## interstitial fluorine in amorphous InGaZnO4, fluoride site in the -1 state, F–cation distances 1.99 Å (Ga) and 2.32 Å (Zn), EF at the CB edge, ref. ½F2
HISS results
remark: a learned potential made the glass; not checked against measurements; one site in one model
formation energy in charge state -1: -3.76 eV

## OH-terminated amorphous SiO2 (4.1 OH nm⁻²), etch step (*O)3SiCl + HCl(g) → (*O)2SiCl2 + *OH (HCl breaking the Si-O back bond), at the Si atom initially coordinated to three O at 1.61, 1.62 and 1.64 Å and one Cl at 2.04 Å, breaking the 1.64 Å bond, 1.45 nm² supercell
rev-vdW-DF2//r2SCAN+rVV10 results
remark: r2SCAN+rVV10 missed its lab check on barriers; one patch of a glass that a learned potential made; one site of one small amorphous model; the reference surface relaxed to a lower form; the surface is metastable, as it has a lower form
activation energy Ea with respect to the adsorbed reactant state: 1.24 eV
transition-state energy relative to the separated reactants: 0.80 eV
backward activation energy Ea,b: 1.42 eV

## (-111) face of bare monoclinic HfO2, ordered monolayer of the amine C8H19N (R-NH2 → RNH2*, R = octyl)
rev-vdW-DF2 results
remark: this kind of calculation missed its lab check
surface coverage giving the lowest energy per molecule, out of 2.29 and 4.58: 2.29 molecules/nm²